Computed values

Formula  Symmetry  Functional  ΔE_mix vs. F4̄3m TiMnCoGe and F4̄3m TiMnCoSn [meV atom⁻¹]
Ti2Mn2Co2SnGe  P-4m2  r2SCAN+rVV10  19.93
Ti₄Mn₄Co₄Sn₃Ge  P4̄3m  r2SCAN  13.48
Ti₄Mn₄Co₄SnGe₃  P4̄3m  r2SCAN  16.36